Simulation summary

Compound, Symmetry, System, Functional, Remark, Energy relative to the unstrained cell [meV/atom]
GeAs2Te4, #166, +2.4% (0001) biaxial strain, rVV10, doubtful, 7.813